Simulation summary

beta-trisilicon tetranitride, As in an interstitial position (As_i), defect charge +2, spin magnetic moment 1 μB; HSE06 (remark: rough, as an atom is too loosely held to be harmonic); As–N stretching force constant for the 6 nearest N neighbors: -1.6 eV/Å²